Simulation summary

La₃PTe₂ (110) surface (I4/mmm, no. 139), 9.5 Å film
functional: DFT-r2SCAN
remark: doubtful: it includes the strain energy of another functional's geometry
surface energy σ: 0.45 J m⁻²

Na₄SSe (101) surface (P4/mmm, no. 123), 3.8 Å film
functional: AM05
surface energy σ: 0.25 J m⁻²